Calculated properties

formula	space group	case	functional	remark	result	measured
W24N47H	C2	-	r2SCANh	-	density 5.84 g/cm³	-
PtS (platinous sulfide)	No. 131	-	r2SCAN+rVV10	-	calculated least direct gap 0.81 eV	band gap = 0.64 eV (tetragonal, B17, polycrystal, thermal gap, p-type)
Ca3Sn2Se5	I4/mmm	(110) surface	r2SCAN+rVV10	-	ionization energy 4.23 eV	-
half-Heusler NiZrGe	-	-	DFT-HSE06	-	calculated least direct gap 1.42 eV; calculated band gap with spin-orbit coupling 0.82 eV	-
ReScC2	No. 160	-	DFT-r2SCAN	-	bulk modulus 282 GPa	-
Ag3Be6O9B	No. 189	neutral V_O	DFT-HSE06	-	change of the net moment by a vacancy 0.00 μB	-
Cu6P2Se5S3	No. 6	-	DFT-r2SCAN	-	calculated band gap 0.73 eV	-
InMgY3CaSe8	No. 26	(110) facet	r2SCAN+rVV10	-	surface energy 0.71 J/m2	-
D03 WTa3	-	(210) facet	DFT-r2SCAN	-	surface energy 3.03 J/m2	-
Pd13Ni2	No. 2	-	DFT-r2SCAN	-	energy of formation 0.00 eV/atom	-
CdZnSb2	P212121	-	r2SCAN+rVV10	-	shear modulus 27 GPa; Young's modulus 68 GPa	-
Ta4Zr3Sc4C8	No. 12	-	DFT-r2SCAN	the magnetic order is undecided	largest atomic moment 0.09 μB; magnetisation 0.04 T; size of the spin polarisation at Fermi level 7 %	-